Relaxed structures from a DFT study of Sb substituting for Si at the coincidence interface of Si-terminated NiSi2(111) with O-terminated α-quartz SiO2(0001)

They can include metastable forms and reference structures, such as a clean host or a free molecule. Learned potentials proposed many of the starting structures, and made any amorphous part.

A periodic cell (Ni37O48SbSi93), relaxed in r2SCAN with the first 33 atoms held:
179
Lattice="9.52 3.2978 0 -7.616 6.5957 0 -0.1953 -0.3357 27.5296" pbc="T T T"
Si -4.753 6.442 22.61
Si -0.022 7.899 22.603
Si -1.244 3.285 22.786
Si 3.394 4.51 22.949
O 3.27 1.289 23.214
O 0.032 6.485 23.381
O -1.68 4.636 23.582
O -0.311 2.35 23.738
O 7.643 2.522 23.679
O -5.038 5.407 23.823
O 2.839 5.8 23.769
O 3.867 3.497 24.172
Si -0.934 5.776 24.534
Si 3.783 1.877 24.675
Si 0.15 2.378 25.323
Si 2.154 5.787 25.291
Si 0.15 8.963 25.319
Si -5.512 5.615 25.396
Si 5.957 5.669 25.535
Ni -1.815 7.686 25.906
Ni 2.075 1.288 26.141
Ni 4.016 4.518 26.146
Ni 0.282 4.607 26.116
Ni 2.062 7.893 26.2
Ni -1.741 1.216 26.251
Ni -3.65 4.499 26.314
Si 5.871 3.309 26.742
Si 0.188 0.184 26.756
Si 2.116 3.443 26.841
Si -1.652 3.479 26.819
Si -3.659 6.703 26.821
Si 3.953 6.721 26.774
Si 0.157 6.785 26.802
Si -1.555 8.14 0.72
Si 4.188 4.828 0.842
Si 0.415 4.896 0.844
Si -1.521 1.594 0.923
Si 2.29 1.602 0.857
Si 2.28 8.192 0.893
Si -3.383 4.915 0.961
Ni 6.094 3.739 1.629
Ni 4.203 7.048 1.63
Ni 0.387 0.503 1.688
Ni -1.479 3.79 1.71
Ni 2.294 3.789 1.72
Ni -3.431 7.105 1.706
Ni 0.361 7.099 1.669
Si 0.402 2.686 2.439
Si 4.192 2.687 2.422
Si -5.335 5.973 2.393
Si -1.517 6.001 2.421
Si 2.274 5.997 2.392
Si 6.112 5.962 2.384
Si 0.383 9.286 2.398
Si 6.081 3.789 3.944
Si 0.375 0.501 3.995
Si -1.511 3.804 4.002
Si 2.29 3.792 4.004
Si -3.43 7.091 3.992
Si 0.379 7.105 3.969
Si 4.185 7.081 3.954
Ni -5.338 5.97 4.733
Ni 2.278 6.01 4.73
Ni 6.088 5.991 4.715
Ni 0.368 9.307 4.73
Ni 0.384 2.695 4.775
Ni 4.193 2.691 4.756
Ni -1.517 6.004 4.753
Si -1.552 1.614 5.517
Si 2.288 1.559 5.512
Si -3.43 4.887 5.505
Si 0.402 4.913 5.519
Si 4.181 4.904 5.478
Si -1.52 8.198 5.515
Si 2.273 8.196 5.507
Si 0.373 2.694 7.087
Si 4.177 2.657 7.07
Si 7.96 2.731 7.059
Si -1.489 6.023 7.076
Si 2.365 6.061 7.137
Si 5.991 6.052 7.125
Si -5.342 5.872 7.157
Ni 4.171 4.805 7.736
Ni -1.564 1.632 7.808
Ni 2.274 1.553 7.792
Ni -3.342 4.942 7.777
Ni 0.412 4.911 7.804
Ni -1.523 8.207 7.826
Ni 2.18 8.245 7.775
Si 2.291 3.777 8.544
Si 0.345 0.5 8.558
Si -1.516 3.818 8.555
Si 6.062 3.82 8.571
Si -3.421 7.086 8.58
Si 0.379 7.112 8.615
Ni 4.159 7.102 8.832
Si -1.542 1.555 10.137
Si 2.289 1.613 10.121
Si -3.604 4.764 10.124
Si 0.382 4.934 10.13
Si 4.15 5.107 10.053
Si 2.453 8.151 10.147
Si -1.524 8.302 10.175
Ni 0.408 0.508 10.807
Ni -1.529 3.754 10.8
Ni 2.268 3.859 10.793
Ni 5.985 3.884 10.833
Ni -3.477 7.071 10.827
Ni 0.461 7.215 10.88
Ni 4.227 7.136 11.473
Si 4.096 2.637 11.558
Si 0.434 2.695 11.556
Si 7.96 2.829 11.694
Si 2.2 5.99 11.674
Si -5.371 6.068 11.666
Si 6.162 5.973 11.759
Sb -1.489 6.06 11.905
Ni 4.036 4.817 12.49
Si -1.353 2.977 13.088
Si 4.055 6.657 13.736
Si 8.056 3.995 13.782
Si 3.782 3.008 13.862
Si -0.963 5.022 14.17
O 2.89 7.519 14.52
O -0.174 0.066 14.571
O 4.728 1.888 14.63
O 2.335 2.912 14.65
O 0.55 4.947 14.753
O 5.29 6.553 14.831
O 6.815 4.202 14.859
O -1.832 6.002 15.1
Si 2.138 8.641 15.424
Si 1.436 3.87 15.601
Si 6.112 5.427 15.682
Si -2.626 7.288 15.696
O 0.751 8.058 16.026
O -4.012 6.663 16.207
O -2.244 2.987 16.418
O 0.412 2.935 16.453
O 2.417 4.76 16.528
O -6.446 5.805 16.65
O 5.084 4.686 16.679
O -1.739 7.882 16.903
Si -5.031 6.145 17.337
Si -0.205 8.172 17.328
Si -0.933 3.16 17.354
Si 3.699 4.603 17.509
O -0.83 4.661 17.934
O 7.473 3.033 18.02
O -4.504 4.801 18.089
O 3.592 3.154 18.2
O 2.399 0.747 18.393
O 0.273 7.045 18.378
O -1.055 2.11 18.555
O 3.686 5.809 18.566
Si -0.319 5.71 19.06
Si 2.996 2.017 19.184
Si 7.88 4.052 19.208
Si 4.319 7.147 19.212
O 0.895 5.096 19.939
O -1.623 6.1 19.92
O 3.115 7.976 19.866
O 1.735 2.607 19.993
O -0.452 0.145 20.083
O 4.228 1.544 20.109
O 6.586 4.366 20.14
O -4.108 3.404 20.314
Si 1.111 3.794 20.885
Si -2.468 7.066 20.891
Si 2.324 8.95 20.868
Si 5.891 5.414 21.174
O -0.37 3.485 21.44
O -3.466 6.064 21.697
O -6.114 6.478 21.741
O 1.298 8.018 21.693
O -1.414 7.94 21.767
O 4.608 4.771 21.925
O 2.131 3.992 22.107
O -2.597 2.544 22.328

A slab (Ni37O48SbSi93), relaxed in r2SCAN with the first 33 atoms held:
179
Lattice="9.52 3.2978 0 -7.616 6.5957 0 0 0 39.83" pbc="T T F"
Si -4.753 6.442 14.971
Si -0.022 7.899 14.964
Si -1.244 3.285 15.147
Si 3.394 4.51 15.31
O 3.27 1.289 15.575
O 0.032 6.485 15.743
O -1.68 4.636 15.944
O 0.027 9.118 16.041
O -0.311 2.35 16.1
O 2.839 5.8 16.13
O -5.038 5.407 16.185
O 3.867 3.497 16.533
Si -0.934 5.776 16.896
Si 3.783 1.877 17.036
Si 0.15 2.378 17.685
Si 2.154 5.787 17.652
Si 0.15 8.963 17.681
Si -5.512 5.615 17.757
Si 5.957 5.669 17.897
Ni -1.815 7.686 18.267
Ni 2.075 1.288 18.502
Ni 4.016 4.518 18.508
Ni 0.282 4.607 18.478
Ni 7.779 4.514 18.612
Ni 2.062 7.893 18.561
Ni -3.65 4.499 18.675
Si 0.188 0.184 19.118
Si 5.871 3.309 19.104
Si 3.953 6.721 19.136
Si 2.116 3.443 19.202
Si -1.652 3.479 19.181
Si -3.659 6.703 19.183
Si 0.157 6.785 19.164
O 6.502 5.016 6.496
O -1.656 6.472 6.518
O 3.003 8.062 6.52
O 1.879 3.206 6.593
O 7.27 3.978 7.468
O 2.554 2.159 7.621
O 3.386 6.953 7.628
O -1.049 5.503 7.656
Si 6.284 5.108 8.095
Si -2.12 6.661 8.056
Si 2.557 8.286 8.059
Si 1.561 3.323 8.174
O -3.593 6.282 8.53
O 1.03 8.228 8.505
O 0.142 2.893 8.771
O 4.916 4.629 8.766
O -2.544 2.996 8.951
O -6.206 6.035 9.012
O -1.568 7.867 8.974
O 2.235 4.484 9.075
Si -0.122 8.198 9.628
Si -1.128 3.178 9.728
Si -4.747 6.306 9.652
Si 3.677 4.713 9.791
O -0.96 4.667 10.328
O 2.784 1.157 10.361
O 7.367 3.023 10.394
O 3.72 6.163 10.497
O -4.412 5.135 10.727
O 0.255 7.024 10.678
O -1.155 2.117 10.949
O 3.828 3.551 10.911
Si -0.33 5.705 11.4
Si 3.156 2.213 11.524
Si 4.388 7.22 11.522
Si 7.901 4.003 11.571
O 1.779 2.592 12.296
O 9.198 3.355 12.263
O 0.894 5.062 12.251
O -1.573 6.132 12.327
O 3.182 7.826 12.385
O 4.247 1.55 12.497
O 5.461 6.503 12.493
O 6.712 4.218 12.659
Si 1.128 3.767 13.206
Si 2.358 8.918 13.215
Si -2.461 7.069 13.275
Si 5.924 5.343 13.522
O -0.341 3.456 13.807
O 1.262 8.059 14.028
O -3.473 6.052 14.055
O -6.125 6.486 14.111
O -1.445 7.941 14.192
O 4.628 4.77 14.309
O 2.151 3.993 14.433
O -2.619 2.597 14.681
Si -1.744 7.788 20.621
Si 0.228 4.537 20.741
Si 4.002 4.477 20.739
Si 2.103 1.247 20.753
Si 7.813 4.535 20.818
Si 2.096 7.838 20.788
Si -3.568 4.551 20.857
Ni 5.905 3.388 21.526
Ni 4.016 6.695 21.528
Ni 0.198 0.147 21.587
Ni -1.666 3.43 21.608
Ni 2.109 3.435 21.617
Ni -3.619 6.739 21.597
Ni 0.179 6.741 21.555
Si 0.218 2.329 22.331
Si 4.004 2.322 22.307
Si -5.522 5.616 22.291
Si -1.699 5.643 22.306
Si 2.089 5.64 22.288
Si 5.924 5.609 22.278
Si 0.193 8.927 22.285
Si 5.89 3.428 23.847
Si 0.185 0.136 23.899
Si -1.685 3.437 23.905
Si 2.113 3.425 23.907
Si -3.613 6.708 23.888
Si 0.202 6.738 23.864
Si 4.001 6.721 23.859
Ni 4.011 2.3 24.639
Ni -5.529 5.602 24.635
Ni -1.683 5.637 24.634
Ni 2.102 5.644 24.634
Ni 5.904 5.638 24.616
Ni 0.168 8.936 24.612
Ni 0.214 2.331 24.672
Si 2.105 1.189 25.429
Si -3.603 4.539 25.396
Si 0.226 4.544 25.433
Si 4.005 4.521 25.356
Si 7.792 4.546 25.396
Si -1.705 7.819 25.433
Si 2.074 7.834 25.411
Si 3.99 2.238 26.969
Si 0.204 2.333 26.999
Si -1.634 5.649 26.97
Si 5.789 5.71 27.037
Si 0.135 8.962 26.954
Si -5.528 5.486 27.063
Si 2.207 5.701 27.055
Ni 4.002 4.372 27.594
Ni 2.082 1.165 27.72
Ni 0.251 4.543 27.725
Ni -3.489 4.626 27.662
Ni 7.776 4.566 27.663
Ni 1.955 7.903 27.681
Ni -1.706 7.807 27.758
Si 0.151 0.148 28.494
Si -1.693 3.439 28.483
Si 2.116 3.391 28.519
Si 5.904 3.433 28.503
Ni 3.989 6.719 28.511
Si -3.618 6.734 28.578
Si 0.201 6.724 28.586
Si 3.981 4.751 29.819
Si -3.676 4.482 29.979
Si 7.818 4.488 30.012
Si 2.251 7.747 29.998
Si 2.132 1.226 30.083
Si 0.178 4.551 30.086
Si -1.698 7.821 30.135
Ni 0.204 0.134 30.733
Ni -1.752 3.339 30.72
Ni 5.93 3.471 30.747
Ni 2.063 3.431 30.781
Ni -3.603 6.719 30.88
Ni 0.237 6.728 30.886
Ni 4.074 6.776 31.005
Si -1.727 5.539 31.628
Si -5.508 5.645 31.693
Si 0.191 8.933 31.664
Si 0.179 2.384 31.799
Si 4.014 2.219 31.893
Ni 4.04 4.502 32.009
Si 2.002 5.687 31.99
Si 6.012 5.664 32.197
Si 5.908 3.302 33.13
Si -1.612 3.588 33.115
Si 2.127 3.472 33.173
Sb 0.228 0.088 33.327
Si 3.881 6.704 33.282

A slab (Ni37O48SbSi93), relaxed in r2SCAN with the first 33 atoms held:
179
Lattice="9.52 3.2978 0 -7.616 6.5957 0 0 0 39.83" pbc="T T F"
Si -4.753 6.442 14.971
Si -0.022 7.899 14.964
Si -1.244 3.285 15.147
Si 3.394 4.51 15.31
O 3.27 1.289 15.575
O 0.032 6.485 15.743
O -1.68 4.636 15.944
O 0.027 9.118 16.041
O -0.311 2.35 16.1
O 2.839 5.8 16.13
O -5.038 5.407 16.185
O 3.867 3.497 16.533
Si -0.934 5.776 16.896
Si 3.783 1.877 17.036
Si 0.15 2.378 17.685
Si 2.154 5.787 17.652
Si 0.15 8.963 17.681
Si -5.512 5.615 17.757
Si 5.957 5.669 17.897
Ni -1.815 7.686 18.267
Ni 2.075 1.288 18.502
Ni 4.016 4.518 18.508
Ni 0.282 4.607 18.478
Ni 7.779 4.514 18.612
Ni 2.062 7.893 18.561
Ni -3.65 4.499 18.675
Si 0.188 0.184 19.118
Si 5.871 3.309 19.104
Si 3.953 6.721 19.136
Si 2.116 3.443 19.202
Si -1.652 3.479 19.181
Si -3.659 6.703 19.183
Si 0.157 6.785 19.164
O 6.504 5.017 6.497
O -1.657 6.464 6.519
O 3.006 8.065 6.523
O 1.879 3.203 6.595
O 7.27 3.977 7.467
O 2.555 2.157 7.623
O 3.388 6.957 7.631
O -1.049 5.499 7.661
Si 6.285 5.107 8.096
Si -2.121 6.659 8.058
Si 2.557 8.289 8.06
Si 1.562 3.32 8.176
O -3.593 6.279 8.535
O 1.03 8.231 8.504
O 0.143 2.889 8.774
O 4.915 4.629 8.765
O -2.542 2.992 8.955
O -6.207 6.038 9.015
O -1.568 7.867 8.97
O 2.236 4.482 9.076
Si -0.123 8.198 9.626
Si -1.126 3.174 9.731
Si -4.748 6.307 9.655
Si 3.678 4.714 9.791
O -0.959 4.663 10.332
O 2.787 1.159 10.363
O 7.364 3.021 10.395
O 3.719 6.165 10.495
O -4.415 5.137 10.732
O 0.256 7.022 10.674
O 3.83 3.553 10.912
O -1.153 2.113 10.951
Si -0.331 5.706 11.4
Si 3.156 2.216 11.525
Si 4.39 7.217 11.524
Si 7.904 3.998 11.572
O 1.776 2.598 12.293
O 9.205 3.345 12.254
O 0.89 5.069 12.256
O -1.579 6.139 12.319
O 3.189 7.816 12.398
O 4.242 1.555 12.505
O 5.468 6.494 12.487
O 6.72 4.211 12.666
Si 1.127 3.77 13.207
Si 2.362 8.914 13.215
Si -2.464 7.071 13.275
Si 5.927 5.339 13.523
O -0.341 3.456 13.808
O 1.261 8.061 14.028
O -3.473 6.052 14.055
O -6.125 6.487 14.111
O -1.445 7.939 14.192
O 4.628 4.769 14.309
O 2.152 3.993 14.432
O -2.619 2.597 14.681
Si -1.746 7.786 20.621
Si 0.226 4.538 20.742
Si 4.001 4.475 20.738
Si 2.107 1.244 20.753
Si 7.816 4.531 20.819
Si 2.094 7.833 20.788
Si -3.571 4.546 20.857
Ni 5.906 3.386 21.523
Ni 4.013 6.69 21.53
Ni 0.204 0.143 21.584
Ni -1.669 3.427 21.602
Ni 2.107 3.434 21.612
Ni -3.619 6.734 21.6
Ni 0.174 6.742 21.56
Si 0.216 2.328 22.328
Si 4.004 2.322 22.301
Si -5.521 5.609 22.297
Si -1.699 5.637 22.31
Si 2.085 5.637 22.291
Si 5.923 5.605 22.28
Si 0.197 8.929 22.286
Si 5.895 3.421 23.844
Si 0.199 0.136 23.897
Si -1.69 3.432 23.899
Si 2.111 3.424 23.902
Si -3.607 6.7 23.89
Si 0.202 6.743 23.867
Si 4.001 6.711 23.86
Ni 4.011 2.297 24.627
Ni -5.517 5.592 24.648
Ni -1.68 5.627 24.643
Ni 2.093 5.642 24.639
Ni 5.903 5.625 24.615
Ni 0.185 8.95 24.617
Ni 0.208 2.335 24.666
Si 2.1 1.188 25.409
Si -3.595 4.521 25.408
Si 3.998 4.517 25.358
Si 7.793 4.554 25.414
Si -1.694 7.821 25.404
Si 2.081 7.831 25.411
Si 0.228 4.539 25.451
Si 3.994 2.239 26.948
Si 0.194 2.326 26.988
Si -1.635 5.634 26.971
Si 5.797 5.686 27.033
Si 0.165 8.97 26.951
Si -5.518 5.469 27.073
Si 2.193 5.684 27.059
Ni 3.989 4.371 27.603
Ni 2.073 1.166 27.693
Ni -3.478 4.583 27.683
Ni 7.785 4.578 27.704
Ni -1.679 7.821 27.709
Ni 1.969 7.883 27.688
Ni 0.244 4.522 27.767
Si 0.163 0.125 28.493
Si -1.684 3.44 28.547
Si 2.111 3.371 28.484
Si 5.899 3.434 28.451
Si -3.602 6.73 28.47
Si 0.199 6.714 28.558
Ni 3.993 6.702 28.561
Si 3.957 4.659 29.86
Si 2.098 1.181 30.037
Si -3.768 4.438 29.992
Si 7.831 4.474 30.037
Si 2.23 7.733 30.02
Si 0.17 4.531 30.131
Si -1.69 7.833 30.063
Ni 2.083 3.394 30.745
Ni 5.873 3.45 30.69
Ni -3.617 6.689 30.727
Ni -7.385 6.661 30.77
Ni 0.194 6.743 30.845
Ni -1.729 3.375 30.87
Ni 3.948 6.62 31.073
Si 3.986 2.206 31.478
Si -5.486 5.616 31.645
Si -1.73 5.672 31.558
Si 0.184 8.946 31.613
Si 0.245 2.208 31.656
Si 1.978 5.585 31.729
Si 5.928 5.634 31.673
Ni 4.115 4.312 32.19
Si -1.585 2.188 33.174
Si 6.331 3.595 33.152
Si -2.639 4.216 33.153
Si 4.45 7.177 33.33
Sb 1.956 3.61 33.44

A slab (Ni37O48SbSi93), relaxed in r2SCAN with the first 33 atoms held:
179
Lattice="9.52 3.2978 0 -7.616 6.5957 0 0 0 39.83" pbc="T T F"
Si -4.753 6.442 14.971
Si -0.022 7.899 14.964
Si -1.244 3.285 15.147
Si 3.394 4.51 15.31
O 3.27 1.289 15.575
O 0.032 6.485 15.743
O -1.68 4.636 15.944
O 0.027 9.118 16.041
O -0.311 2.35 16.1
O 2.839 5.8 16.13
O -5.038 5.407 16.185
O 3.867 3.497 16.533
Si -0.934 5.776 16.896
Si 3.783 1.877 17.036
Si 0.15 2.378 17.685
Si 2.154 5.787 17.652
Si 0.15 8.963 17.681
Si -5.512 5.615 17.757
Si 5.957 5.669 17.897
Ni -1.815 7.686 18.267
Ni 2.075 1.288 18.502
Ni 4.016 4.518 18.508
Ni 0.282 4.607 18.478
Ni 7.779 4.514 18.612
Ni 2.062 7.893 18.561
Ni -3.65 4.499 18.675
Si 0.188 0.184 19.118
Si 5.871 3.309 19.104
Si 3.953 6.721 19.136
Si 2.116 3.443 19.202
Si -1.652 3.479 19.181
Si -3.659 6.703 19.183
Si 0.157 6.785 19.164
O 6.503 5.007 6.498
O -1.655 6.469 6.518
O 3 8.058 6.52
O 1.879 3.208 6.593
O 7.27 3.972 7.474
O 2.552 2.16 7.62
O 3.389 6.953 7.63
O -1.049 5.5 7.657
Si 6.282 5.103 8.097
Si -2.121 6.659 8.057
Si 2.556 8.284 8.059
Si 1.56 3.323 8.174
O -3.593 6.28 8.53
O 1.03 8.223 8.508
O 0.139 2.893 8.769
O 4.913 4.626 8.766
O -2.546 2.992 8.952
O -6.207 6.036 9.01
O -1.568 7.864 8.974
O 2.233 4.483 9.076
Si -0.122 8.195 9.63
Si -1.13 3.175 9.727
Si -4.749 6.306 9.651
Si 3.675 4.713 9.792
O -0.965 4.664 10.328
O 2.784 1.159 10.358
O 7.366 3.018 10.397
O 3.719 6.164 10.495
O -4.415 5.137 10.728
O 0.253 7.019 10.68
O -1.153 2.113 10.947
O 3.824 3.552 10.914
Si -0.329 5.698 11.4
Si 3.158 2.21 11.523
Si 4.387 7.22 11.522
Si 7.902 4.001 11.571
O 0.897 5.053 12.245
O 1.783 2.583 12.303
O 9.2 3.354 12.263
O -1.568 6.124 12.335
O 3.182 7.824 12.388
O 4.255 1.544 12.489
O 5.462 6.501 12.491
O 6.713 4.217 12.66
Si 1.13 3.762 13.206
Si 2.359 8.917 13.215
Si -2.459 7.065 13.275
Si 5.924 5.343 13.522
O -0.34 3.454 13.808
O 1.261 8.059 14.027
O -3.474 6.053 14.055
O -6.125 6.486 14.112
O -1.446 7.94 14.193
O 4.628 4.77 14.309
O 2.151 3.993 14.433
O -2.619 2.598 14.681
Si -1.745 7.786 20.621
Si 0.224 4.538 20.74
Si 4 4.477 20.739
Si 2.105 1.246 20.753
Si 7.809 4.533 20.817
Si 2.095 7.834 20.787
Si -3.568 4.551 20.857
Ni 5.902 3.383 21.528
Ni 4.018 6.696 21.53
Ni 0.198 0.146 21.574
Ni -1.668 3.428 21.607
Ni 2.105 3.435 21.612
Ni -3.618 6.739 21.605
Ni 0.175 6.741 21.558
Si 0.217 2.326 22.328
Si 3.999 2.325 22.309
Si -5.526 5.617 22.29
Si -1.699 5.638 22.309
Si 2.089 5.639 22.284
Si 5.924 5.604 22.278
Si 0.196 8.928 22.282
Si 5.889 3.417 23.847
Si 0.189 0.139 23.888
Si -1.69 3.427 23.902
Si 2.107 3.431 23.902
Si -3.612 6.71 23.895
Si 0.2 6.738 23.866
Si 4.007 6.721 23.859
Ni 3.997 2.307 24.64
Ni -5.532 5.611 24.636
Ni -1.684 5.623 24.642
Ni 5.906 5.615 24.616
Ni 2.104 5.651 24.626
Ni 0.182 8.941 24.609
Ni 0.211 2.328 24.668
Si 2.097 1.192 25.445
Si -3.615 4.523 25.376
Si 0.237 4.539 25.428
Si 3.995 4.524 25.371
Si 7.798 4.543 25.407
Si -1.703 7.826 25.394
Si 2.081 7.835 25.417
Si 0.158 8.968 26.948
Si 0.205 2.332 26.997
Si 3.977 2.272 26.966
Si -1.648 5.631 26.971
Si 5.805 5.683 27.033
Si -5.544 5.509 27.068
Si 2.2 5.707 27.052
Ni 3.988 4.41 27.622
Ni -3.532 4.588 27.629
Ni 0.276 4.536 27.721
Ni 7.795 4.566 27.688
Ni -1.705 7.825 27.682
Ni 1.969 7.896 27.695
Ni 2.071 1.188 27.752
Si -1.703 3.464 28.437
Si 5.903 3.434 28.457
Si -3.602 6.715 28.463
Si 0.182 6.731 28.531
Si 0.159 0.134 28.551
Si 2.126 3.399 28.563
Ni 3.976 6.738 28.667
Si 3.98 4.761 29.878
Si -3.784 4.429 29.992
Si 7.846 4.522 30.047
Si 2.215 7.742 30.048
Si -1.687 7.838 30.038
Si 2.101 1.221 30.112
Si 0.204 4.519 30.064
Ni -1.75 3.457 30.654
Ni 5.927 3.457 30.695
Ni -3.572 6.67 30.686
Ni 0.213 0.107 30.844
Ni 0.166 6.731 30.808
Ni 2.087 3.438 30.882
Ni 3.999 6.741 31.25
Si 0.185 8.928 31.595
Si 4.028 2.201 31.651
Si 0.139 2.322 31.68
Si -1.69 5.576 31.666
Si -5.488 5.676 31.694
Si 1.942 5.675 31.71
Si 6.069 5.699 31.833
Ni 4.193 4.369 32.107
Si -1.563 3.361 33.069
Si 6.19 3.533 33.087
Si 2.214 3.882 33.334
Sb -3.609 6.737 33.324
Si 3.462 6.146 33.513

A slab (Ni37O48Si94), relaxed in r2SCAN with the first 33 atoms held:
179
Lattice="9.52 3.2978 0 -7.616 6.5957 0 0 0 39.83" pbc="T T F"
Si -4.753 6.442 14.971
Si -0.022 7.899 14.964
Si -1.244 3.285 15.147
Si 3.394 4.51 15.31
O 3.27 1.289 15.575
O 0.032 6.485 15.743
O -1.68 4.636 15.944
O 0.027 9.118 16.041
O -0.311 2.35 16.1
O 2.839 5.8 16.13
O -5.038 5.407 16.185
O 3.867 3.497 16.533
Si -0.934 5.776 16.896
Si 3.783 1.877 17.036
Si 0.15 2.378 17.685
Si 2.154 5.787 17.652
Si 0.15 8.963 17.681
Si -5.512 5.615 17.757
Si 5.957 5.669 17.897
Ni -1.815 7.686 18.267
Ni 2.075 1.288 18.502
Ni 4.016 4.518 18.508
Ni 0.282 4.607 18.478
Ni 7.779 4.514 18.612
Ni 2.062 7.893 18.561
Ni -3.65 4.499 18.675
Si 0.188 0.184 19.118
Si 5.871 3.309 19.104
Si 3.953 6.721 19.136
Si 2.116 3.443 19.202
Si -1.652 3.479 19.181
Si -3.659 6.703 19.183
Si 0.157 6.785 19.164
O 6.501 5.007 6.497
O -1.654 6.472 6.518
O 2.999 8.057 6.52
O 1.877 3.212 6.591
O 7.271 3.973 7.471
O 2.552 2.162 7.616
O 3.387 6.951 7.63
O -1.049 5.501 7.656
Si 6.283 5.104 8.096
Si -2.119 6.661 8.057
Si 2.557 8.283 8.06
Si 1.561 3.325 8.173
O -3.593 6.282 8.529
O 1.031 8.223 8.51
O 0.142 2.894 8.771
O 4.917 4.625 8.769
O -2.545 2.994 8.949
O -6.206 6.035 9.009
O -1.567 7.865 8.976
O 2.236 4.484 9.076
Si -4.748 6.307 9.65
Si -0.121 8.195 9.632
Si -1.129 3.177 9.726
Si 3.677 4.713 9.793
O -0.965 4.667 10.327
O 2.783 1.159 10.357
O 7.368 3.02 10.398
O 3.722 6.164 10.496
O -4.412 5.138 10.727
O 0.254 7.021 10.683
O -1.155 2.116 10.947
O 3.824 3.552 10.916
Si -0.328 5.699 11.401
Si 3.158 2.209 11.523
Si 4.386 7.223 11.521
Si 7.899 4.005 11.572
O 0.898 5.052 12.244
O 1.784 2.582 12.305
O 9.194 3.361 12.271
O -1.566 6.122 12.338
O 3.176 7.831 12.378
O 4.256 1.542 12.487
O 5.457 6.509 12.497
O 6.707 4.222 12.656
Si 1.13 3.761 13.206
Si 2.357 8.92 13.215
Si -2.458 7.065 13.275
Si 5.922 5.347 13.523
O -0.34 3.455 13.808
O 1.262 8.058 14.028
O -3.474 6.053 14.056
O -6.124 6.485 14.112
O -1.446 7.941 14.193
O 4.628 4.771 14.311
O 2.152 3.993 14.433
O -2.619 2.598 14.68
Si -1.745 7.785 20.622
Si 0.225 4.539 20.74
Si 4 4.477 20.739
Si 2.106 1.246 20.753
Si 7.81 4.533 20.817
Si 2.096 7.834 20.787
Si -3.569 4.551 20.857
Ni 5.903 3.382 21.528
Ni 4.018 6.695 21.531
Ni 0.2 0.147 21.575
Ni -1.669 3.429 21.605
Ni 2.106 3.435 21.614
Ni -3.618 6.738 21.608
Ni 0.176 6.741 21.561
Si 0.216 2.328 22.327
Si 3.999 2.325 22.309
Si -5.527 5.616 22.29
Si -1.699 5.638 22.309
Si 2.088 5.639 22.289
Si 5.925 5.603 22.278
Si 0.198 8.928 22.282
Si 5.891 3.412 23.849
Si 0.193 0.141 23.888
Si -1.694 3.426 23.9
Si 2.106 3.431 23.904
Si -3.612 6.708 23.899
Si 0.201 6.737 23.869
Si 4.006 6.717 23.861
Ni 3.997 2.306 24.64
Ni -5.532 5.607 24.637
Ni -1.684 5.622 24.644
Ni 5.906 5.609 24.614
Ni 2.103 5.651 24.633
Ni 0.19 8.942 24.608
Ni 0.206 2.333 24.665
Si 2.091 1.193 25.435
Si -3.614 4.517 25.369
Si 0.236 4.539 25.437
Si 3.995 4.524 25.374
Si 7.8 4.542 25.413
Si -1.698 7.828 25.385
Si 2.083 7.833 25.429
Si 0.167 8.968 26.949
Si 0.198 2.337 26.997
Si 3.976 2.27 26.967
Si -1.649 5.628 26.976
Si 5.805 5.673 27.037
Si -5.543 5.507 27.072
Si 2.196 5.704 27.063
Ni 3.985 4.407 27.626
Ni -3.535 4.574 27.618
Ni 2.056 1.19 27.732
Ni 0.272 4.537 27.733
Ni 7.797 4.563 27.696
Ni -1.694 7.828 27.662
Ni 1.974 7.893 27.71
Si -3.604 6.718 28.427
Si 5.904 3.429 28.458
Si -1.705 3.462 28.45
Si 0.18 6.732 28.546
Si 0.162 0.132 28.57
Si 2.124 3.393 28.572
Ni 3.98 6.729 28.679
Si 3.989 4.747 29.886
Si -3.795 4.426 29.996
Si -1.693 7.835 30.029
Si 2.108 1.21 30.105
Si 0.201 4.511 30.086
Si 7.851 4.524 30.06
Si 2.221 7.742 30.073
Ni -3.573 6.668 30.623
Ni -1.757 3.463 30.671
Ni 5.934 3.453 30.694
Ni 0.153 6.72 30.823
Ni 0.225 0.102 30.864
Ni 2.096 3.42 30.888
Ni 3.996 6.736 31.265
Si 0.187 8.917 31.596
Si 0.145 2.322 31.696
Si -1.739 5.609 31.749
Si 1.941 5.662 31.707
Si 4.049 2.131 31.759
Si -5.421 5.692 31.756
Si 6.059 5.685 31.85
Ni 4.184 4.336 32.108
Si -1.579 3.365 33.075
Si 6.163 3.47 33.079
Si -3.588 6.679 33.052
Si 2.196 3.868 33.336
Si 3.462 6.121 33.517
